According to DFT-r2SCAN, monoclinic Be₂MgCl₆ (C2/c) has a formation energy per atom of -1.77 eV atom⁻¹. At the DFT-PBEsol level, orthorhombic NiLuB₄ (Cmmm) shows a mean linear thermal expansion coefficient at 300 K (full QHA, PBEsol) of 7.6 ppm/°C and a PBEsol percentage of the other modes' thermal expansion cancelled at 300 K by phonons that stiffen on expansion of 0.0 %. According to DFT-HSE06, trigonal V₂Tl₄O₇ (P-3m1) has a calculated energy band gap of 3.25 eV. At the r2SCAN+rVV10 level, tetragonal PdRbH₄ (P4/mmm) shows a formation energy per atom of -0.19 eV atom⁻¹. According to DFT-r2SCAN, tetragonal AuReTh₄ (I422) has a ρ_calc of 13.48 g/cm3, a formation energy ΔEcp relative to the most competing phases of 84 meV per atom, a cohesive energy of the solid of 5.97 eV atom⁻¹ and an electronic density of states at the Fermi level N(EF) of 1.05 per eV per atom. At the DFT-r2SCAN level, rhombohedral Sn₂Al₃Zn₃Li₁₂ (R3m) (NM calculation) shows a ρ_calc of 3.13 g/cm3, a cohesive energy of the solid of 2.33 eV atom⁻¹ and an electronic density of states at the Fermi level N(EF) of 0.232 per eV per atom. According to at 0 K, r2SCAN, Na3LuSb2F12 (P3) has a largest clamped electro-optic coefficient of 6.80 pm/V, a clamped Pockels figure of merit n³r maximised over direction of 28.1 pm/V and a maximum ratio of clamped n³r to the dielectric constant in the field direction of 1.79 pm/V. At the r2SCAN with independent particles and HSE06's gap level, RbTi2N3 (P-3m1) (gap: HSE06, wavelength: 589, thickness: 500) shows an electronic contribution to the relative permittivity at the independent-particle level of 8.78. According to r2SCAN+rVV10, CaAlSiH (P3m1) has a ρ_calc of 2.31 g/cm3, a formation energy ΔEcp relative to the most competing phases of 4 meV per atom and a cohesive energy of the solid of 3.76 eV atom⁻¹. At the r2SCAN+rVV10 level, tetragonal VAg₄O₄ (I-4) shows a V/N of 14.5 Å^3/atom. According to time-dependent LDA, orthorhombic MoNbB₂ (Amm2) has an energy of the dominant peak in the electron energy-loss spectrum from time-dependent DFT of 24.5 eV. According to DFT-r2SCAN, hexagonal Cd₃Pt₂RhCa₃ (P-62m) has a ρ_calc of 8.07 g/cm3, a formation energy ΔEcp relative to the most competing phases of -5 meV per atom, a cohesive energy of the solid of 3.60 eV atom⁻¹ and an electronic density of states at the Fermi level N(EF) of 0.25 per eV per atom.